Calculated properties

Task: estimate the PET-MAD-S 1.6 (machine-learned potential) result for RuO2 (space group P42/mnm) (+1% uniaxial strain along [001], other dimensions held) (remark: without LO-TO splitting).
Answer: highest zone-center phonon 694 cm⁻¹
Experimentally, unstrained RuO2 (rutile, P42/mnm) has a highest zone-centre phonon of 716 cm⁻¹ (single crystal, B2g, highest of Raman-active modes only, Raman scattering).

Q: What does CHGNet 0.3.0+D3(BJ) (machine-learned potential) give for CdI2-type magnesium iodide (space group P-3m1) (biaxial ε∥ = +1.2%, (0001) plane) (remark: without LO-TO splitting)?
A: The highest zone-center phonon is 108 cm⁻¹.